GGA-PBEsol gives PrAuSn (P63mc) (on the lattice of PrAuGe) a mean NN distance of 2.750 Å and an average of the 3 shortest interatomic distances from the Sn site of 2.641 Å. r²SCAN predicts that Ag3CuV6 (#38) has a crystal density of 8.051 g cm⁻³, a mean NN distance of 2.596 Å, a lattice parameter a of 4.300 Å, a unit-cell edge length b of 4.302 Å, a unit-cell edge length c of 15.45 Å and an avg. distance from Ag to its 13 NNs of 2.860 Å. LDA predicts that CrCuTe4 (P2/m) (+1.5% biaxial strain in the (100) plane) has a D(E) averaged from about 0.2 eV below to about 0.2 eV above E_F of 0.419 states/eV per atom, a DOS spin polarization near E_F of -29.40 % and a maximum spin magnetic moment on a single atom of 2.805 Bohr magnetons. HSE gives ZnMgSe2 (#156) (-3% strain along the [0001] axis, no transverse cell relaxation) a computed electronic band gap of 2.8 eV. r²SCAN predicts that Cu3Au-type Cu3Pt (-1.2% (001) biaxial strain) has a crystal density of 12.91 g cm⁻³, a mean NN distance of 2.573 Å, a shortest Pt nearest-neighbour distance of 2.573 Å, a maximum distance from Pt to its first-shell neighbors of 2.611 Å and an out-of-plane strain normal to (001) of 1.690 %. GGA-PBEsol predicts that Pd2Ti2GeSi (#160) (+1.2% (0001) biaxial strain) (remark: without LO-TO splitting) has a maximum zone-center phonon frequency (no LO-TO splitting) of 318 cm^-1. GGA-PBEsol predicts that AlMoV4 (#123) has a D(E) averaged from about 0.2 eV below to about 0.2 eV above E_F of 0.801 states/eV per atom, a G_H of 58.75 GPa, a VRH Young's modulus of 159.7 GPa, an elastic stiffness c11 of 302.8 GPa, an elastic stiffness c12 of 143.6 GPa and an elastic stiffness c13 of 133.0 GPa. LDA predicts that Sn3FeMn2 (#65) has a mean atomic volume of 17 Å3/atom. MS2 gives Ge2O (P-3m1) a mean atomic volume of 14 Å3/atom. AM05 predicts that RhMn3 (#221) has a mean atomic volume of 11 Å3/atom. HSE12s predicts that GaSi5 (P-6m2) (on the lattice of GaAl5) has a D(E) averaged from about 0.2 eV below to about 0.2 eV above E_F of 0.383 states/eV per atom. GGA-PBEsol gives Al2Tl2OSe3 (P3m1) an E_f of -0.8 eV/atom.